* cubic NbN (niobium mononitride) (Fm-3m, no. 225), stretched along [111] with all other stress components relaxed to a constant 8 GPa hydrostatic pressure, stress and strain in excess of their hydrostatic values: RPBE (remark: in r2SCAN the structure is unstable, or nearly so, even before it's strained) true tensile stress σ at ε = 60% 96.0 GPa
* orthorhombic Si2N2O (disilicon dinitride oxide) (Cmc2_1, no. 36), sinoite structure, c < b < a convention, loaded in tension along [100], lateral stresses free to relax: DFT-r2SCAN (remark: past the first instability in r2SCAN) true tensile stress σ at ε = 30% 72.1 GPa, true tensile stress σ at ε = 31.7% 73.3 GPa, true tensile stress σ at ε = 32.5% 73.6 GPa, true tensile stress σ at ε = 33.1% 73.0 GPa
* hexagonal TiSi2 (titanium disilicide) (P6_222, no. 180), C40 structure, uniaxial tension along [2-1-10], all other stress components relaxed: DFT-r2SCAN true tensile stress σ at ε = 15% 24.6 GPa, true tensile stress σ at ε = 17.5% 24.0 GPa
* Mo (molybdenum) (Im-3m, no. 229), ordered alloy with Rh substituting for 1 of 16 Mo atoms, uncharged Mo15Rh ordered cell, symmetry Pm-3m, pulled along [100] under uniaxial stress: DFT-PBEsol true tensile stress σ at ε = 12.5% 23.1 GPa, true tensile stress σ at ε = 15% 20.6 GPa
* cubic BAs (boron arsenide) (F-43m, no. 216), strained along the (111) plane normal, no lateral cell relaxation: DFT-r2SCAN true tensile stress σ at ε = 1.2% 4.04 GPa, true tensile stress σ at ε = 3% 9.57 GPa, true tensile stress σ at ε = 6% 17.3 GPa, true tensile stress σ at ε = 9% 23.2 GPa, true tensile stress σ at ε = 12% 26.9 GPa, true tensile stress σ at ε = 15% 27.8 GPa
* orthorhombic IrSi (iridium monosilicide) (Pnma, no. 62), isostructural with MnP, axes chosen so that b < a < c, pulled parallel to [001], only the axial stress nonzero: RPBE true tensile stress σ at ε = 1% 1.74 GPa, true tensile stress σ at ε = 2.5% 4.55 GPa, true tensile stress σ at ε = 5% 8.98 GPa, true tensile stress σ at ε = 7.5% 13.2 GPa, true tensile stress σ at ε = 10% 16.8 GPa, true tensile stress σ at ε = 12.5% 19.9 GPa
* cubic PdCu (Pm-3m, no. 221), [100] tensile deformation with full transverse and shear relaxation: DFT-PBEsol (remark: past the first instability in r2SCAN) true tensile stress σ at ε = 5% 1.48 GPa, true tensile stress σ at ε = 6.2% 1.55 GPa, true tensile stress σ at ε = 6.8% 1.58 GPa, true tensile stress σ at ε = 7.5% 1.54 GPa, true tensile stress σ at ε = 10% 0.94 GPa
* cubic Pd (palladium) (Fm-3m, no. 225), [111] tensile deformation with full transverse and shear relaxation: DFT-r2SCAN (remark: a lower, probably false magnetic state was set aside; past the first instability in r2SCAN) true tensile stress σ at ε = 22.5% 22.2 GPa, true tensile stress σ at ε = 25% 22.6 GPa, true tensile stress σ at ε = 27.5% 22.7 GPa, true tensile stress σ at ε = 30% 22.6 GPa, true tensile stress σ at ε = 32.5% 22.4 GPa, true tensile stress σ at ε = 35% 21.9 GPa